{"formula": "4-cation-layer brookite TiO2(010) slab in vacuum", "case": "Miller indices referred to a 9.2 × 5.4 × 5.1 Å cell, clean surface", "xc": "r2SCAN+rVV10", "remark": "this method missed its lab check", "cation layer 1–2 spacing change vs. bulk (layer 1 at surface, avg. of both sides) [%]": -1.1, "cation layer 2–3 spacing change vs. bulk (layer 1 at surface, avg. of both sides) [%]": 0.1}